Q: What does r²SCAN give for La2Ni3RhGe4 (space group C222)?
A: The density of states within about 0.4 eV of the Fermi level is 0.588 states/eV per atom.

Task: estimate the r²SCAN result for the point defect V$_{Zr}$[0] in Ir$_{3}$MoZr$_{4}$ (space group I4/mmm) (32-atom supercell).
Answer: density of states within about 0.4 eV of the Fermi level 0.430 states/eV per atom

Task: estimate the PBEsol result for AgPdSr (space group Imma).
Answer: density of states within about 0.4 eV of the Fermi level 0.325 states/eV per atom, shear modulus (Hill average) 30.98 GPa, Young's modulus (Hill average) 81.82 GPa, Poisson's ratio (Hill average) 0.321, longitudinal speed of sound in a polycrystal 3.839 km/s and transverse speed of sound in a polycrystal 1.972 km/s

Q: What does LDA give for a neutral Cu vacancy (14-fold site) in CoNi3Cu2Al6 (space group Amm2) (24-atom cell)?
A: The density of states within about 0.4 eV of the Fermi level is 0.422 states/eV per atom.

Q: What does BEEF-vdW give for the point defect V$_{Al}$[0] in C15 ytterbium dialuminide (24-atom supercell)?
A: The density of states within about 0.4 eV of the Fermi level is 0.478 states/eV per atom.

Task: estimate the HSE03+SOC result for the point defect Cu$_{Ir}$ in Ir$_{3}$Sc$_{3}$Ge$_{2}$Si (space group P31m) (1 of 9 replaced).
Answer: density of states within about 0.4 eV of the Fermi level 0.299 states/eV per atom

Q: What does HISS give for the point defect Ir$_{Ti}$[0] in NiIr$_{9}$Ti$_{2}$ (space group P4/mmm) (48-atom supercell)?
A: The density of states within about 0.4 eV of the Fermi level is 0.541 states/eV per atom.

Q: What does HSE06 give for the point defect Sb$_{Te}$ (site 1 of 3) in W$_{3}$NbS$_{5}$Te$_{3}$ (space group P3m1) (1 of 12 replaced)?
A: The density of states within about 0.4 eV of the Fermi level is 0.293 states/eV per atom.

Q: What does r²SCAN give for Cu$_{4}$Pd$_{5}$W (space group P4/mmm)?
A: The density of states within about 0.4 eV of the Fermi level is 0.680 states/eV per atom.

Task: estimate the r²SCAN result for Cr$_{2}$B (dichromium boride) (space group Fddd).
Answer: density of states within about 0.4 eV of the Fermi level 0.764 states/eV per atom

Task: estimate the PBEsol result for Ga substituting for B (site 2 of 3) in HfFeB4 (space group Cmmm) (1 in 16).
Answer: density of states within about 0.4 eV of the Fermi level 0.377 states/eV per atom

Task: estimate the HSE06 result for the point defect Si$_{Al}$ in AlAg$_{4}$La$_{5}$ (space group P4/mmm) (1 of 4 replaced).
Answer: density of states within about 0.4 eV of the Fermi level 0.729 states/eV per atom